DFT results

According to r²SCAN+DMFT at 600 K with a fixed double counting, paramagnetic, from the conductivity under 0.5 eV, Zr<sub>2</sub>MnB<sub>2</sub> (space group P4/mbm) has a plasma energy of the conductivity under 0.5 eV by DMFT of 3.68 eV.